compound & space group & functional & Θ$_{D}$ (elastic) [K] \\
\hline
CaZrNbVO$_{8}$ & I$\bar{4}$m2 & PBEsol & 470.2 \\
MgAlInSnO6 & R3 & PBEsol & 571.6 \\
SrLaGa$_{2}$ & P2$_{1}$/m & PBEsol & 216.3 \\
NiPd3Au2Zn2 & Fmmm & SevenNet-l3i5 (machine-learned potential) & 252.4 \\
Pt4Ag2Se5S & Cm & r2SCAN & 184.2 \\
CuAuIn$_{4}$ & I422 & PET-MAD-S 1.6 (machine-learned potential) & 153.9 \\
ordered PdSe$_{0.5}$S$_{1.5}$ & P2$_{1}$ & PBEsol & 251.2 \\
Mo$_{6}$CuPt & Pm$\bar{3}$ & PBEsol & 418.1 \\
In2Al3Sb5 & Imm2 & PET-MAD-S 1.6 (machine-learned potential) & 234.3 \\
CaCd$_{2}$SbBr$_{3}$ & P4/mmm & PBEsol & 198.8 \\
Mo5B2As & I4/mcm & PBEsol & 499.4 \\
Sc$_{2}$Al$_{3}$Ge$_{2}$ & C2/m & r2SCAN & 497.8 \\
Ba3Ca3AsP5 & R3 & HSE06 & 298.4 \\
ScHfCuGa & F$\bar{4}$3m & PBEsol & 294.4 \\
Zr$_{6}$N$_{5}$O & C2/m & r2SCAN & 627.0 \\
Rh$_{2}$B & Pnnm & PBEsol & 384.7 \\
In$_{2}$GaP$_{2}$Sb & Imm2 & PET-OMat-S (machine-learned potential) & 275.2 \\
ordered Sr$_{0.5}$Ca$_{1.5}$CuSb & P$\bar{4}$m2 & r2SCAN & 260.1 \\
Au$_{2}$InSn & Pmmn & PBEsol & 163.4 \\
Ba$_{5}$Sb$_{2}$O$_{2}$ & C2/m & MACE-MPA-0 (machine-learned potential) & 169.8 \\
Ni$_{9}$Hf$_{4}$Ti$_{5}$ & P31m & MACE-MPA-0 (machine-learned potential) & 245.6 \\
TaMo$_{3}$ & Immm & PBEsol & 407.2 \\
Ba$_{3}$Sr$_{3}$TiO$_{8}$ & C2/m & rigid-ion Morse (force field) & 338.1 \\
CuI$_{2}$Br & P2$_{1}$/m & r2SCAN & 135.7 \\
V3Ir5 & Amm2 & r2SCAN & 435.4 \\
Co$_{4}$PdPt$_{3}$ & Cm & EAM (force field) & 266.2 \\
VCd$_{3}$Ga$_{3}$ & R$\bar{3}$m & PBEsol & 314.9 \\
BaPtZn & P$\bar{6}$m2 & PBEsol & 173.5 \\
MgScZr & I4mm & PBEsol & 342.2 \\
ordered PtSe$_{0.25}$S$_{0.75}$ & Pm$\bar{3}$m & BEEF-vdW & 217.1 \\
BeZnSi$_{2}$As$_{4}$ & I$\bar{4}$ & PBEsol & 409.0 \\
cesium tetrafluoroantimonate(III) (CsSbF$_{4}$) & C2 & PBEsol & 130.1 \\